Q: What does r2SCAN give for the V_Al–I complex in rhodium aluminide (Pm-3m) (8 Rh and 6 Al around the iodine atom)?
A: The minimum I-Rh distance is 2.69 Å, the minimum I-Al distance is 3.04 Å and the distance from I to the nearest ideal Al lattice site (vacant) is 0.00 Å.